## amorphous In-Ga-Zn oxide (In:Ga:Zn = 4:1:1), 13 O atoms (those within 4 Å of the defect) at an O vacancy (charge 0; the missing O was bonded to 2 In, 1 Ga and 1 Zn; nearest metals Zn at 1.7 Å, Ga at 1.7 Å, In at 2.4 Å, In at 2.4 Å and Ga at 3.3 Å)
r2SCAN results
remark: not checked against measurements; a learned potential made the glass
mean initial-state O 1s core-level shift (CLS) in binding energy vs. the same atoms without the defect: 0.06 eV